Calculated properties

With DFT (PBEsol), we obtain for orthorhombic BiLa$_2$O$_4$Te$_2$Y (Amm2) (remark: doubtful) a harmonic average of the effective mass of holes over crystal directions of 0.636 mₑ.
Calculations on monoclinic BiLaO$_4$ (C2/c) (+1% uniaxial strain parallel to [010]) with DFT (PBEsol) yield a ΔE vs. the undeformed cell of 0.466 meV per atom and an applied uniaxial stress (σ > 0 for tension) of 1.215 GPa.
Calculations on hexagonal SSeSn (P6$_3$mc) (+1% biaxial strain parallel to (0001)) with DFT-LDA yield a ΔE vs. the undeformed cell of 2.018 meV per atom and an average in-plane stress (tensile positive) of 1.367 GPa.
Calculations on TiNb3P4 (Pmm2) with vdW-DF3-opt1 yield a density of states N(E) averaged over approximately E$_F$ ± 0.2 eV of 0.527 states/eV per atom.
With r2SCAN meta-GGA, we obtain for hexagonal BGaV$_2$ (P6$_3$/mmc) a density of states N(E) averaged over approximately E$_F$ ± 0.2 eV of 0.343 states/eV per atom.
With r2SCAN+rVV10, we obtain for Ge2SeTe (Pmn21) a formation energy of -0.10 eV per atom.
With mTASK, we obtain for rhombohedral Ga$_5$N$_2$Sb$_3$ (R3m) a density of states N(E) averaged over approximately E$_F$ ± 0.2 eV of 0.150 states/eV per atom.
Calculations on monoclinic MoNiPd$_3$ (C2/c) with DFT (PBEsol) yield a volume per atom of 13.8 Å³/atom.
With HSE06 hybrid DFT, we obtain for BaSrPdAg3Ga4 (I212121) (+4.5% uniaxial strain along [001]) a density of states N(E) averaged over approximately E$_F$ ± 0.4 eV of 0.457 states/eV per atom, a ΔE vs. the undeformed cell of 1.578 meV per atom and an applied uniaxial stress (σ > 0 for tension) of 0.284 GPa.
With r2SCAN meta-GGA, we obtain for Fe2B (I4/mcm) (spins parallel) a computed bandgap energy of 0.00 eV. Experiment gives Fe2B (I4/mcm) a band gap of 0 eV (a metal, no gap).
Calculations on rhombohedral Mn$_2$O$_6$TiZn (R3) with HSE06 hybrid DFT yield a formation energy of -2.17 eV per atom.
With DFT (PBEsol), we obtain for tetragonal AlRh$_2$W (P4/mmm) (-1% biaxial strain parallel to (100)) a density of states N(E) averaged over approximately E$_F$ ± 0.2 eV of 0.300 states/eV per atom, an average Fermi velocity of 6.156 10⁵ m/s, a ΔE vs. the undeformed cell of 4.651 meV per atom and an average in-plane stress (tensile positive) of -5.437 GPa.
With HSE06+D3, we obtain for rhombohedral krypton (R$\bar{3}$m) a volume per atom of 55.7 Å³/atom.
With MACE-MPA-0 (machine-learned potential), we obtain for TiPdSi (P63mc) (remark: doubtful: it relaxed to a cell whose proportions differ from the given one's by over 8%) a Debye temperature Θ$_D$ from the average sound velocity of 365.7 K.
With MEAM (force field), we obtain for tetragonal Co$_3$FeMnNi$_3$ (P4mm) (+2.4% biaxial strain parallel to (001)) a ΔE vs. the undeformed cell of 9.444 meV per atom and an average in-plane stress (tensile positive) of 5.404 GPa.
With optPBE-vdW, we obtain for rhombohedral AlFe$_3$Y$_2$ (R$\bar{3}$m) a magnetic moment of 0.00 μB/atom.